Calculated properties

| compound | space group | case | method | remark | E_surf [J m⁻²] |
|---|---|---|---|---|---|
| CaBe2Ge2-type SrPd₂Sb₂(100) surface | - | t_film = 6.9 Å | r2SCAN+SOC | doubtful: it includes the strain energy of another functional's geometry | 0.8 |
| monoclinic Ge₅S₂Se₂Te(010) surface | Cm, no. 8 | t_film = 7.8 Å | DFT (LDA) | doubtful: it includes the strain energy of another functional's geometry | 0.4 |